{"formula": "Lu2NS", "sg": "No. 194", "xc": "PBEsol", "remark": "without LO-TO splitting", "highest zone-center phonon frequency [cm-1]": 434}
{"formula": "Mg2ScCu", "sg": "No. 139", "xc": "PET-OMat-S (machine-learned potential)", "lowest optical phonon at the zone centre (negative if imaginary) [cm⁻¹]": 59.00}